According to PET-MAD-S 1.6 (machine-learned potential), AlB3N2P2 (space group Amm2, orthorhombic) has a volume per atom of 10 Å^3/atom.